Calculated properties

| Compound | Functional | Remark | φ_Bn [eV] | φ_Bp [eV] |
|---|---|---|---|---|
| Pd₂Ge deposited on 3C-SiC (001) | r²SCAN with HSE06 band edges | this method failed its lab check | 0.71 | 1.51 |
| Fe (110) (Im3̄m) on Ge₂Sb₂Te₅ (0001) (P3̄m1) | r²SCAN+rVV10 with HSE06 band edges | this method failed a lab check: a barrier's change between two metals on one substrate | -0.09 | 0.42 |
| R-3c Ti2O3(01-12) on C2/c Ta2O5(100) | r²SCAN+rVV10 with HSE06 band edges | this method failed a lab check: a barrier's change between two metals on one substrate | 0.35 | 4.33 |
| PtGe deposited on 4H-SiC (0001̄) | r²SCAN with HSE06 band edges | this method failed its lab check | 1.02 | 2.12 |